rhombohedral KBiTe2 [R-3m]
functional: hybrid DFT (HSE06)
cell length a: 4.548 Å
unit-cell edge length c: 24.84 Å
crystal density: 5.635 g cm⁻³
avg. NN distance rNN: 3.252 Å
minimum distance between any two atoms: 3.151 Å

tetragonal AuAg2In [I4/mmm]
functional: PET-OMat-S (machine-learned potential)
incompressibility: 86 GPa

triclinic CoBiAsO5 [P-1], neutral Li at an interstitial site, periodic cell with 32 atoms
functional: hybrid DFT (HSE06)
remark: doubtful
calculated maximum bandgap in the neighbourhood of the Fermi energy: 0.948 eV

trigonal Mg5Zn3O8 [P3m1], neutral missing O atom (site 1 of 8), periodic cell with 48 atoms
functional: hybrid DFT (HSE06)
calculated maximum bandgap in the neighbourhood of the Fermi energy: 2.588 eV
calculated energy gap between occupied and unoccupied states: 2.588 eV